Task: estimate the MACE-MPA-0+D3(BJ) (machine-learned potential) result for Cd2Zn2Se2TeS (space group P3m1) (1 + 1 superlattice).
Answer: compression modulus 51 GPa

Task: estimate the HSE06 result for Pb4S2SeTe (space group Pm).
Answer: calculated energy gap 0.52 eV

Q: What does r2SCAN give for ordered Hf$_{0.25}$Zr$_{0.25}$Ti$_{0.5}$Si (space group P$\bar{1}$, triclinic) (periodic 2/2 multilayer)?
A: The average distance between Hf and its 7 nearest neighbours is 2.716 Å.

Task: estimate the PBE result for Ba$_3$NBi (space group P6$_3$/mmc, hexagonal).
Answer: unit cell dimension a 7.765 Å, cell parameter along the c axis 6.800 Å, theoretical density 5.938 g/cm^3, nearest-neighbor distance averaged over all atoms 2.952 Å and average distance between N and its 6 nearest neighbours 2.719 Å
Experiment gives Ba3NBi (P63/mmc) a = 7.611, c = 6.679 Å (2H, BaNiO3 type).

Task: estimate the PBE+D3(BJ) result for a 2D form of TiSSe (parallel-stacked bilayer, S on top of Se).
Answer: density of states N(E) averaged over approximately E$_F$ ± 0.2 eV 0.245 states/eV per atom and bilayer E$_{bind}$ per unit area 0.347 J/m²

Q: What does PBE give for CrSiMo$_2$N$_4$ (space group P$\bar{3}$m1, trigonal) (periodic 2/2 multilayer) (remark: doubtful: it includes the strain energy of another functional's geometry)?
A: The enthalpy of formation is -0.20 eV per atom.

Q: What does PBEsol give for chalcopyrite magnesium germanium phosphide?
A: The harmonic mean of the directional hole effective masses is 0.266 m_0.

Task: estimate the PBE result for ordered Mg$_{0.25}$Zn$_{0.25}$Cd$_{0.5}$O (space group Cm, monoclinic) (periodic 1/1 multilayer).
Answer: electron effective mass 0.13 m_0

Task: estimate the PBEsol result for Ni$_2$RhRu (space group P3m1, trigonal).
Answer: theoretical density 11.03 g/cm^3, nearest-neighbor distance averaged over all atoms 2.488 Å, unit cell dimension a 2.626 Å, cell parameter along the c axis 8.106 Å and average distance between Ni and its 12 nearest neighbours 2.557 Å

Task: estimate the rev-vdW-DF2 result for a 2D form of germanium carbide.
Answer: valence band maximum below the vacuum level 5.00 eV

Task: estimate the PBEsol result for HCdOCl (space group P6$_3$mc, hexagonal).
Answer: unit cell dimension a 3.659 Å, cell parameter along the c axis 10.21 Å, theoretical density 4.629 g/cm^3, nearest-neighbor distance averaged over all atoms 1.724 Å and average distance between Cl and its 6 nearest neighbours 2.686 Å
When it is measured, a = 3.665 Å (Cd(OH)Cl type (C27)).

Task: estimate the SevenNet-l3i5 (machine-learned potential) result for ordered MnNiSe$_{0.5}$S$_{0.5}$Te (space group P3m1, trigonal) (periodic 2/2 multilayer).
Answer: volume 19.3 Å³/atom

Q: What does PBEsol give for Cu$_2$Ni$_2$RhCo (space group P3m1, trigonal) (periodic 2/2 multilayer)?
A: The net magnetic moment μ is 0.52 μ_B/atom.

Q: What does r2SCAN give for AgNaO (space group P$\bar{4}$2m, tetragonal) (periodic 2/2 multilayer)?
A: The theoretical density is 4.282 g/cm^3, the nearest-neighbor distance averaged over all atoms is 2.086 Å, the unit cell dimension a is 4.907 Å, the cell parameter along the c axis is 9.461 Å, the average distance between Ag and its 2 nearest neighbours is 2.063 Å and the average distance between Na and its 2 nearest neighbours is 2.158 Å.

Task: estimate the PBE result for Ru$_3$ScC (space group Pm$\bar{3}$m, cubic).
Answer: theoretical density 8.832 g/cm^3, nearest-neighbor distance averaged over all atoms 2.207 Å, unit cell dimension a 4.076 Å and average distance between Sc and its 12 nearest neighbours 2.882 Å
Experiment gives it a = 4.031 Å (filled Cu3Au type, slightly carbon-deficient ScRu3C1-x, in equilibrium with Ru and C).

Q: What does SevenNet-l3i5+D3(BJ) (machine-learned potential) give for a 2D form of hafnium diselenide (2L, parallel orientation, Se eclipsing Se)?
A: The bilayer E$_{bind}$ per unit area is 0.258 J/m².